First-principles data

We ran DD-PBE0 on HSE06 geometries on Au on Si's site next to interstitial Mn in diamond cubic Si (Fd-3m) (charge 0, spin 2, about Cs symmetry, nucleus: Mn with 9 Si at 2.50 to 2.77 Å and 1 Au at 2.54 Å, part of the defect and with the most spin) (remark: not checked against measurements; sensitive to the k-mesh) and found that its ⁵⁵Mn quadrupole coupling constant C$_{Q}$ is -34.8 MHz.